C₆H₆AsBrO₃ [P2₁/c, no. 14] by r²SCAN+rVV10 → As 4p electron count per atom (filled states) 1.4, occupied As 4p band centre relative to the VBM -5.40 eV, O 2p electron count per atom (filled states) 4.9, occupied O 2p band centre relative to the VBM -3.23 eV, Br 4p electron count per atom (filled states) 5.0, occupied Br 4p band centre relative to the VBM -1.77 eV
YMo2Al4 [I4/mmm] by r2SCAN → yttrium electric field gradient (V_zz) 1.75 ×10²¹ V/m², η_Q(Y) 0.00, molybdenum electric field gradient (V_zz) -11.1 ×10²¹ V/m², η_Q(Mo) 0.00, magnitude of C_Q(Mo) 5.92 MHz, highest Mo NQR frequency 1.77 MHz
K₆NaF₈ [P-31m, no. 162] by r2SCAN → calculated E_CBM − E_VBM in the gapped spin channel 7.13 eV
Pt₂SeS [P-4m2, no. 115] by r2SCAN → E_form -0.45 eV/atom
Ta₂Nb₈Rh [C2/m, no. 12] by r2SCAN → R(450 nm) 57 %, R(550 nm) 62 %, R(633 nm) 67 %, R(650 nm) 68 %
Y₂Pd₃ZnGa₄ [P-4m2, no. 115] by r2SCAN → mean net atomic charge of Y from Bader analysis 1.78 e, mean net atomic charge of Pd from Bader analysis -1.16 e, mean net atomic charge of Zn from Bader analysis -0.08 e, mean net atomic charge of Ga from Bader analysis 0.00 e
FrPb₂Cl₅ [I4/mcm, no. 140] by r²SCAN shifted to the HSE06 gap + spin-orbit coupling → energy at which direct absorption first reaches 1 per micrometre 4.21 eV, calculated excess of the optical onset over the energy gap 0.15 eV, energy at which direct absorption first reaches 10 per micrometre 4.24 eV, linear absorption coefficient (direct transitions, 589 nm) 0.00 per μm, ideal solar cell efficiency for a 0.5 μm thick absorber with direct absorption only 0.0 %
Sc₂S [P6₃/mmc, no. 194] by r2SCAN → free-carrier plasma frequency 2.38 eV, square root of the mean-square Fermi velocity 2.56 ×10⁵ m/s, resistivity–mean free path product (ρλ) 24.7 ×10⁻¹⁶ Ω m², ω_p,min 2.33 eV, max. plasma freq. 2.47 eV, best-axis ρλ 23.4 ×10⁻¹⁶ Ω m²
LaY2Ir9 [R-3m] by r2SCAN → R(450 nm) 59 %, R(550 nm) 65 %, R(633 nm) 67 %, R(650 nm) 68 %
Cr₅Ge₃C [P6₃/mcm, no. 193] by r2SCAN → μ_0M 0.89 T, P(E_F) 72 %
LaAu₃Al₇ [R-3c, no. 167] by r2SCAN → CIE L* 81, CIELAB a* 1, yellowness (b*) 0.00, colour coordinate C* (CIELAB) 1
Tl6CdCl8 [Fm-3m] by HSE06 → calculated smallest direct band-gap energy E_g,dir 3.25 eV, bandgap calculated with spin–orbit coupling (SOC) 3.04 eV, calculated SOC-corrected minimum direct gap 3.04 eV